Computed values

compound & space group & case & theory & Δz above the unrelaxed step-edge atoms [Å] & lateral offset from the unrelaxed step edge toward the lower terrace [Å] & closest Br-Mo contact [Å] \\
\hline
Mo & Im-3m & adsorbed atomic Br on the (110) surface, unreconstructed, with the step along [1-11], on the vicinal (5 4 -1) surface with terraces 11.5 Å wide, one Br per 8.1 Å of step, with Br at the step, bonded to 2 Mo of the step's edge & PBEsol & 1.82 & 0.89 & 2.56 \\